DFT results

| Formula | Space group | System | Method | Remark | Result |
|---|---|---|---|---|---|
| Cu1 Ge1 O3 | - | neutral germanium vacancy in a sheet, 30 atoms per supercell | PBEsol | not the ground state | computed energy gap between occupied and unoccupied states 0.017 eV |
| CuAsO4 | C2/c | N substituting for O (site 2 of 2), 3.12% N | r2SCAN | - | net spin magnetic moment per cell 1 Bohr magnetons; largest atomic spin magnetic moment 0.721 Bohr magnetons |
| orthorhombic Hg1 Se1 | Pnma | two-dimensional crystal, 2L | HSE06+D3 | - | average nearest-neighbor distance 2.563 Å; thickness d from the bottommost to the topmost atom 7.131 Å; mean interlayer distance 4.445 Å |
| trigonal Ba1 Ga2 Pt2 Sr1 | P-3m1 | - | r2SCAN | - | formation energy from the elements -0.87 eV/atom |
| Ti3Al7 | C2/m | (110) surface, 7.5 Å film | HSE06 | - | electronic DOS in a window of about ±0.2 eV centered on the Fermi energy 0.323 states/eV per atom |
| Hf3TiC2N2 | C2/m | neutral Hf vacancy (site 4 of 4), 48-atom cell | N12 | - | electronic DOS in a window of about ±0.4 eV centered on the Fermi energy 0.270 states/eV per atom |
| CoCu6 | R-3 | - | PBEsol+DMFT | - | computed bandgap energy 0.00 eV |
| (110)-oriented orthorhombic Au2 In1 Mg3 surface | Pmc2_1 | 7.9 Å thin film | HSE06 | doubtful: it includes the strain energy of another functional's geometry | γ_surf 0.97 J m-2 |
| monoclinic Bi6 S5 Te3 | Cm | - | r²SCAN+D3(BJ) | - | average distance d_avg from Te to the 3 nearest atoms 3.050 Å; average distance d_avg from S to the 3 nearest atoms 2.817 Å |
| Cu3 Si1 | - | (0001)-oriented film, roughly 8 Å in thickness, outermost Cu sites occupied by Au | r²SCAN-L | - | electronic DOS in a window of about ±0.2 eV centered on the Fermi energy 0.345 states/eV per atom |
| (0001)-oriented hexagonal Ac1 At3 surface | P6_3/m | 4.9 Å thin film | r²SCAN+SOC | doubtful: it includes the strain energy of another functional's geometry | γ_surf 0.09 J m-2 |
| (110)-oriented tetragonal Co1 Rh1 surface | I4_1/amd | 9.0 Å thin film | r²SCAN+rVV10 | - | net magnetization 1.52 Bohr magnetons per atom |
| hexagonal Hf1 La3 Sb5 | P6_3/mcm | neutral antimony antisite on the hafnium site, 36 atoms per supercell | r2SCAN | - | average displacement of first-nearest-neighbor atoms away from the defect site 0.070 Å; largest host-atom relaxation distance 0.137 Å |
| cubic Au3 Na1 Te4 Ti1 | P-43m | - | PBEsol | doubtful | εs 12.2 |
| rhombohedral Cd1 O3 Pb1 | R-3 | - | MACE-MPA-0 (machine-learned potential) | - | lowest Γ-point phonon frequency excluding acoustic modes (imaginary reported as negative) 80.24 cm^-1 |
| monoclinic Ga5 In1 S2 Te4 | Cm | two-dimensional crystal, thickness 1 layer | BEEF-vdW | - | computed minimum direct energy gap 1.599 eV |